Computed values

Lead replacing zirconium in m-ZrO2 (charge +1, spin 1/2, about C1 symmetry, nucleus: Zr with 7 O at 2.06 to 2.28 Å, 2.13 Å from the atom with the most spin) was studied in PBEsol on HSE06 geometries, where its quadrupole coupling eQVzz/h of ⁹¹Zr equals -22.3 MHz and its net spin on the atom (in its Voronoi cell) equals -0.006 electrons.